DFT results

We ran BEEF-vdW on rescaled rev-vdW-DF2 geometries on outward diffusion of B at the Si-terminated hexagonal MoSi2(10-11) surface (1.4 B atoms/nm², from its most stable site up to 2.15 Å deep to that on the surface) (remark: not checked against measurements; not the effective barrier, as the route passes a lower minimum that would trap the atom) and found that its energy of the saddle point relative to the starting site (without zero-point energy) is 0.76 eV.

We ran rev-vdW-DF2 on S in-diffusion at Ni/Si-terminated NiSi(111) (axes b < a < c, 1.3 S atoms/nm², from its most stable site up to 2.15 Å deep to that 2.15 to 4.3 Å deep) (remark: not checked against measurements; a whole plane shifted sideways, so it may depend on the slab's size; metastable, as a structure with a displaced host atom lies over 1 eV lower; the saddle leads to a state with a displaced host atom; not the effective barrier, as the route passes a lower minimum that would trap the atom) and found that its energy of the saddle point relative to the starting site (without zero-point energy) is 0.24 eV.

We ran BEEF-vdW on rescaled rev-vdW-DF2 geometries on outward diffusion of P at the Si/Ti-terminated C54-TiSi2(131) surface (axes a < b < c, 1.4 P atoms/nm², from its most stable site 2.15 to 4.3 Å deep to that up to 2.15 Å deep) (remark: not checked against measurements; metastable, as a structure with a displaced host atom lies over 1 eV lower; the saddle leads to a state with a displaced host atom; not the effective barrier, as the route passes a lower minimum that would trap the atom) and found that its energy of the saddle point relative to the starting site (without zero-point energy) is 0.07 eV.

When P in-diffusion at Si/Ti-terminated TiSi(210) (axes b < c < a, 1.0 P atoms/nm², from its most stable site up to 2.15 Å deep to that 2.15 to 4.3 Å deep) is calculated with r2SCAN+rVV10 on rescaled rev-vdW-DF2 geometries (remark: not checked against measurements; metastable, as a structure with a displaced host atom lies over 1 eV lower; the saddle leads to a state with a displaced host atom; not the effective barrier, as the route passes a lower minimum that would trap the atom), the energy of the saddle point relative to the starting site (without zero-point energy) is 1.33 eV.

We ran RPBE on rescaled rev-vdW-DF2 geometries on outward diffusion of O at the Al/Ni-terminated NiAl(110) surface (the most weakly bound atom of an adsorbed layer of 5.7 O atoms/nm² (4 per cell), with the others left on the surface, from its most stable site up to 2.15 Å deep to that on the surface) (remark: not checked against measurements; the saddle leads to a state with another adatom moved; not the effective barrier, as the route passes a lower minimum that would trap the atom) and found that its energy of the saddle point relative to the starting site (without zero-point energy) is 0.34 eV.

We ran r2SCAN+rVV10 on rescaled rev-vdW-DF2 geometries on C migration toward the Al/Rh-terminated (110) face of RhAl from just beneath it (carbon at 1.3 atoms per nm², moving from its lowest energy minimum at depths of 2.15 to 4.3 Å to its lowest at depths up to 2.15 Å) (remark: not checked against measurements; not the effective barrier, as the route passes a lower minimum that would trap the atom) and found that its energy of the saddle point relative to the starting site (without zero-point energy) is 0.84 eV.

When outward diffusion of F at the Cu(111) surface (2.0 F atoms/nm², from its most stable site 2.15 to 4.3 Å deep to that up to 2.15 Å deep) is calculated with r2SCAN+rVV10 on rescaled rev-vdW-DF2 geometries (remark: not checked against measurements; a lower minimum on the inner side makes the barrier from there higher; the saddle leads to a state with a displaced host atom; not the effective barrier, as the route passes a lower minimum that would trap the atom), the energy of the saddle point relative to the starting site (without zero-point energy) is 0.18 eV.

When N diffusion away from the bulk at the Si-terminated ZrSi2(021) surface (axes c < a < b, 1.6 N atoms/nm², from its most stable site 2.58 to 5.16 Å deep to that up to 2.58 Å deep) is calculated with BEEF-vdW on rescaled rev-vdW-DF2 geometries (remark: not checked against measurements; not the effective barrier, as the route passes a lower minimum that would trap the atom), the energy of the saddle point relative to the starting site (without zero-point energy) is 0.46 eV.

We ran rev-vdW-DF2 on outward diffusion of Cl at the Al/Sc-terminated Al3Sc(111) surface (1.1 Cl atoms/nm², from its most stable site 2.15 to 4.3 Å deep to that on the surface) (remark: not checked against measurements; a host atom moved far off its site; the saddle leads to a state with a displaced host atom; not the effective barrier, as the route passes a lower minimum that would trap the atom) and found that its energy of the saddle point relative to the starting site (without zero-point energy) is 0.13 eV.

We ran BEEF-vdW on rescaled rev-vdW-DF2 geometries on inward hopping of S at the Ir (111) facet (S areal density 1.7 nm⁻², from the energetically preferred site in the top 2.15 Å to that 2.15–4.3 Å below the surface) (remark: not checked against measurements; metastable, as a structure with a displaced host atom lies lower; the saddle leads to a state with a displaced host atom; not the effective barrier, as the route passes a lower minimum that would trap the atom) and found that its energy of the saddle point relative to the starting site (without zero-point energy) is 2.37 eV.